Computed values

[DFT-r2SCAN] Nb3VS6 (space group P6322), neutral S vacancy, S-rich: formation enthalpy = 3.99 eV
[r2SCAN+U] 1:2 ordered perovskite Ba3CoNb2O9, neutral oxygen vacancy, 6i site at (0.17, 0.83, 0.68), O-rich conditions: formation enthalpy = 5.97 eV
[DFT-r2SCAN] orthorhombic GdO4Sr2 (space group Pbam), neutral gadolinium vacancy, in the gadolinium-rich limit: formation enthalpy = 12.37 eV
[DFT-r2SCAN] cubic Mg2Si (space group Fm-3m), neutral magnesium vacancy, in the magnesium-rich limit: formation enthalpy = 1.73 eV